DFT results

Formula & Method & Remark & Result \\
\hline
amorphous Si56Al44 oxide & r2SCAN+rVV10 & a learned potential made the glass & volumetric mass density 2.533 g/cm3; modulus of elasticity in tension 86.5 GPa; average cation coordination number 4.12; mean nearest-neighbour bond distance 1.696 Å; formation energy relative to the pure elements -3.02 eV atom⁻¹ \\
a-Ga7Ge22Sb22Te49 & r2SCAN with HSE06's shift & a learned potential made the glass; this method failed a lab check: Tauc gap, between like materials & calculated Tauc band gap 0.568 eV \\
amorphous Si44Y33La16Sc7 oxide & hybrid DFT (HSE06) & a learned potential made the glass & calculated band gap E_g including band-tail states 5.63 eV \\
a-InZnMgOx (In:Zn:Mg = 79:15:6) & DFT (r2SCAN) & a learned potential made the glass & static relative permittivity 15.4 \\
a-Ge22S9Te69 & r2SCAN with HSE06's shift & a learned potential made the glass; this method failed a lab check: Tauc gap, between like materials & calculated Tauc band gap 0.687 eV \\
a-SiYAlMgOxNy (Si:Y:Al:Mg = 73:11:10:6, O:N = 80:20) & r2SCAN with HSE06's shift & a learned potential made the glass & calculated Tauc band gap 5.47 eV; optical constant n at 633 nm 1.697 \\
a-Ta0.82Ti0.18O2.41 & DFT (r2SCAN) & a learned potential made the glass & static relative permittivity 19.6 \\
a-As31Ge22Te47 & DFT (r2SCAN) & a learned potential made the glass & static relative permittivity 23.0 \\
a-Ta0.41Hf0.33Ge0.26O2.205 & r2SCAN+rVV10 & a learned potential made the glass & volumetric mass density 7.124 g/cm3; modulus of elasticity in tension 90.7 GPa; average cation coordination number 5.47; mean nearest-neighbour bond distance 1.976 Å; formation energy relative to the pure elements -2.91 eV atom⁻¹ \\
a-Hf0.55Sc0.45O1.775 & DFT (r2SCAN) & a learned potential made the glass & static relative permittivity 19.4 \\
amorphous tin silicon magnesium oxide (Si/(Sn+Si+Mg) = 0.2, Mg/(Sn+Si+Mg) = 0.14) & DFT (r2SCAN) & a learned potential made the glass & static relative permittivity 11.2 \\
amorphous Hf44Zr40Y16 oxide & DFT (r2SCAN) & a learned potential made the glass & static relative permittivity 20.6 \\